Compound & Theory & Remark & Result \\
\hline
one C atom on free-standing graphene with a divacancy rebuilt as three pentagons and three heptagons & HSE06-D3(BJ) on r2SCAN+rVV10 geometries & r2SCAN+rVV10 missed the one such barrier measured; bonds of the sheet break open; may not be converged; only between two bound sites, not for getting free; leaving the opening costs more; changing places with one of the sheet's atoms may be far easier; partly strain, at r2SCAN+rVV10's lattice constant & activation energy for crossing the sheet from the site where it lands 0.27 eV \\
one Sc atom on free-standing monolayer 1T-HfS2 with two S vacancies, one in each face and as close as they can be & rev-vdW-DF2 on r2SCAN+rVV10 geometries & not checked against measurements & permeation barrier across the sheet, referenced to the landing site 1.58 eV \\
single Ca atom on freestanding InSe monolayer with one Se vacancy in the top Se layer & HSE06+rVV10 on r2SCAN+rVV10 geometries & not checked against measurements; from below, a trap on the path costs more to leave; leaving the opening costs more & Ea for penetration of the sheet from above, from the landing site 1.24 eV; through-layer migration barrier for an atom landing on the lower face, relative to its landing site 1.55 eV \\
In adatom on freestanding h-BN monolayer with a B vacancy, biaxially stretched by 4% & rev-vdW-DF2 on r2SCAN+rVV10 geometries & not checked against measurements; leaving the opening costs more & permeation barrier across the sheet, referenced to the landing site 0.36 eV \\
one Sr atom on free-standing monolayer 1H-MoTe2 with one Te vacancy in the upper face & HSE06+rVV10 on r2SCAN+rVV10 geometries & not checked against measurements; from below, a trap on the path costs more to leave; assumes that the spin changes freely & Ea for penetration of the sheet from above, from the landing site 4.47 eV; through-layer migration barrier for an atom landing on the lower face, relative to its landing site 2.58 eV \\
single Mg atom on free-standing ML 1T-HfSe2 with a top-bottom Se vacancy pair at the shortest possible separation & r2SCAN+rVV10 & not checked against measurements; the empty opening is metastable & permeation barrier across the sheet, referenced to the landing site 1.22 eV \\
one Cl atom on freestanding graphene bearing a divacancy whose 4 pore-rim carbon atoms have been exchanged for O & r2SCAN+rVV10 & r2SCAN+rVV10 missed the one such barrier measured; bonds of the sheet break open; the atom probably desorbs more easily than it passes & activation energy for crossing the sheet from the site where it lands 2.68 eV \\
one Cd atom on a free-standing octahedral (1T) SnS2 monolayer missing one S atom from its upper face & RPBE on r2SCAN+rVV10 geometries & not checked against measurements; may not be converged; a trap on the path costs more to leave; from below, a trap on the path costs more to leave & Ea for penetration of the sheet from above, from the landing site 0.69 eV; through-layer migration barrier for an atom landing on the lower face, relative to its landing site 0.56 eV \\
one Pb adatom on free-standing monolayer 1H-MoS2 with one Mo replaced by Re & HSE06+rVV10 on r2SCAN+rVV10 geometries & not checked against measurements; assumes that the spin changes freely & permeation barrier across the sheet, referenced to the landing site 5.44 eV \\
one Mn atom on a free-standing octahedral (1T) SnS2 monolayer missing one S atom from its upper face & RPBE on r2SCAN+rVV10 geometries & not checked against measurements; may not be converged; a trap on the path costs more to leave; from below, a trap on the path costs more to leave; assumes that the spin changes freely & Ea for penetration of the sheet from above, from the landing site 0.41 eV; through-layer migration barrier for an atom landing on the lower face, relative to its landing site 1.06 eV \\
Cs/1H-MoTe2 monolayer with one upper-face Te monovacancy (one Cs atom, no substrate) & r2SCAN+rVV10 & not checked against measurements & Ea for penetration of the sheet from above, from the landing site 5.07 eV; through-layer migration barrier for an atom landing on the lower face, relative to its landing site 4.53 eV \\
one cesium atom on free-standing monolayer 1H-WS2 with oxygen in place of one sulfur of the upper face & r2SCAN+rVV10 & not checked against measurements & Ea for penetration of the sheet from above, from the landing site 14.66 eV; through-layer migration barrier for an atom landing on the lower face, relative to its landing site 14.15 eV \\
one Sr atom on free-standing monolayer 1H-MoSe2 with a vacancy of one Mo and all its six Se neighbours & r2SCAN+rVV10 & not checked against measurements; the empty opening is metastable; leaving the opening costs more & permeation barrier across the sheet, referenced to the landing site 0.54 eV \\
one gallium atom on free-standing monolayer 1H-MoSe2 with oxygen in place of one selenium of the upper face & HSE06+rVV10 on r2SCAN+rVV10 geometries & not checked against measurements & Ea for penetration of the sheet from above, from the landing site 3.38 eV; through-layer migration barrier for an atom landing on the lower face, relative to its landing site 2.84 eV \\
Cd single atom on defective free-standing 1H-WS2 monolayer with a four-atom vacancy (1 W + 3 neighbouring S) cut from the upper side & HSE06+rVV10 on r2SCAN+rVV10 geometries & not checked against measurements; leaving the opening costs more & Ea for penetration of the sheet from above, from the landing site 0.47 eV; through-layer migration barrier for an atom landing on the lower face, relative to its landing site 0.48 eV \\
one Nb atom on free-standing monolayer 1H-WSe2 with O in place of one Se of the upper face & HSE06+rVV10 on r2SCAN+rVV10 geometries & not checked against measurements; a trap on the path costs more to leave; from below, a trap on the path costs more to leave; the highest hop lies on one face, not in the crossing; assumes that the spin changes freely & Ea for penetration of the sheet from above, from the landing site 1.20 eV; through-layer migration barrier for an atom landing on the lower face, relative to its landing site 0.66 eV \\